VMo$_{2}$O$_{6}$ in P4$_{2}$/mnm, #136, (211) slab by r2SCAN meta-GGA → work function φ 4.98 eV
α-ThSi$_{2}$, (103) slab by r2SCAN meta-GGA → work function φ 3.95 eV
Mo$_{4}$N$_{3}$ in Imm2, #44, (110) slab by DFT (PBEsol) → work function φ 4.63 eV
Ba$_{4}$LaO$_{5}$ in I4, #79, (130) slab by r2SCAN meta-GGA → work function φ 2.69 eV